Simulation summary

Calculations on the (100) facet of Ba3Sb in No. 12 with r2SCAN+rVV10 yield a surface formation energy of 0.41 J m⁻². With Boltzmann equation in the hybrid HSE06, we obtain for anatase HfO2 (temperature: 300, grain: 20) a direction-averaged lattice thermal conductivity κ_lat at 300 K from the HSE06 phonon BTE of 18.55 W/(m·K), a lattice thermal conductivity along the least conductive direction at 300 K (BTE, HSE06) of 10.23 W/(m·K), a max/min LTC anisotropy at 300 K (DFT-HSE06 + BTE) of 2.22, a mean ratio of phonon linewidth to phonon frequency at 300 K from the Boltzmann equation with HSE06 force constants of 1.30 %, a HSE06 BTE fraction of phonon thermal conductivity arising from intermode tunneling at 300 K of 1.00 % and an average lattice thermal conductivity at 300 K for a grain size of 20 nm (HSE06) of 7 W/(m·K). Experiment gives HfO2 (phase not stated) a thermal conductivity of 1.73 W/(m K) (ceramic). With r2SCAN+rVV10, we obtain for InGaSe3 in No. 169 an enthalpy of formation of -0.69 eV per atom. With r2SCAN, Reuss's bound at 300 K, we obtain for Al3O3N in No. 176 a r2SCAN Reuss-averaged bulk modulus at 300 K of 169.9 GPa. Calculations on ZnAlON in No. 109 with r2SCANh (remark: without LO-TO splitting) yield a maximum zone-center phonon frequency (no LO-TO splitting) of 771 cm⁻¹. With DFT-r2SCAN, we obtain for 4H-GaN a lattice thermal conductivity along the a axis at 300 K from the Boltzmann transport equation with r2SCAN of 183.60 W/(m·K), a κph(300 K) parallel to b from the Peierls–Boltzmann equation at the r²SCAN level of 183.60 W/(m·K), a c-axis phonon thermal conductivity κph at T = 300 K (Boltzmann transport equation, r²SCAN meta-GGA) of 158.30 W/(m·K), a MFP below which phonons contribute 50% of κ_lat at 300 K (r²SCAN, BTE) of 287.0 nm, an average LTC at 300 K excluding isotope scattering, from r2SCAN Boltzmann transport calculations of 242.00 W/(m·K) and a 4ph scattering rate Γ_4ph normalised by the total rate for heat-carrying modes at 300 K (BTE with r2SCAN force constants) of 5.0 %. As measured, GaN (wurtzite, P63mc) has a thermal conductivity of 215 W/(m K) (in the basal plane, low defect density, natural isotopes) and a thermal conductivity of 225 W/(m K) (along c, low defect density, natural isotopes). With r2SCAN+rVV10, we obtain for 2H-WSeS (temperature: 300) a largest principal value of the r2SCAN BTE lattice thermal conductivity tensor at 300 K of 87.74 W/(m·K), an average LTC at 300 K excluding isotope scattering, from r2SCAN Boltzmann transport calculations of 64.19 W/(m·K), a 4ph scattering rate Γ_4ph normalised by the total rate for heat-carrying modes at 300 K (BTE with r2SCAN force constants) of 2.2 %, a MFP below which phonons contribute 50% of κ_lat at 300 K (r²SCAN, BTE) of 225.8 nm, a lattice thermal conductivity along the a axis at 300 K from the Boltzmann transport equation with r2SCAN of 87.74 W/(m·K) and a κph(300 K) parallel to b from the Peierls–Boltzmann equation at the r²SCAN level of 87.74 W/(m·K). With DFT-r2SCAN, we obtain for ScTa2C3 in No. 71 a plasma frequency anisotropy ωp,mid/ωp,max along the principal axes of 1, a solar absorptance of a flat surface of 50 %, a daylight transmittance at a film thickness of 10 nm of 42 %, a −ε1/ε2 at 633 nm of 0.00, an optical reflectivity at a wavelength of 633 nm of 30 % and a polarization contrast in reflectance at 633 nm of 4 points. With DFT-r2SCAN, we obtain for Ti2Fe2Ir2ZnSi in P4mm an enthalpy of formation of -0.60 eV per atom. Calculations on Co2TeO6 in No. 136 with DFT-r2SCAN yield a mean atomic volume of 9.6 Å3/atom. Calculations on SrSiTeO6 in No. 149 with DFT-r2SCAN yield a lattice thermal conductivity along the a axis at 300 K from the Boltzmann transport equation with r2SCAN of 12.96 W/(m·K), a κph(300 K) parallel to b from the Peierls–Boltzmann equation at the r²SCAN level of 12.96 W/(m·K), a c-axis phonon thermal conductivity κph at T = 300 K (Boltzmann transport equation, r²SCAN meta-GGA) of 6.29 W/(m·K), a MFP below which phonons contribute 50% of κ_lat at 300 K (r²SCAN, BTE) of 36.0 nm, an average LTC at 300 K excluding isotope scattering, from r2SCAN Boltzmann transport calculations of 10.88 W/(m·K) and a 4ph scattering rate Γ_4ph normalised by the total rate for heat-carrying modes at 300 K (BTE with r2SCAN force constants) of 4.8 %. Calculations on Ge15Si in F-43m with DFT-r2SCAN yield a magnetic moment of 0.00 μB per atom. Calculations on Na2TaNbO4 in No. 51 with DFT-r2SCAN yield an enthalpy of formation of -2.48 eV per atom. Calculations on LiSrB2 in No. 123 with r2SCAN+rVV10 yield a calculated VBM–CBM gap of 0.00 eV. With r2SCAN+U+rVV10, we obtain for Fe2Sb2O(CO2)2F14 in P1 a magnetic moment of 0.00 μB per atom. Calculations on CdAl3As3Se in R3m with an optimally tuned hybrid with spin-orbit coupling yield a calculated VBM–CBM gap of 1.83 eV.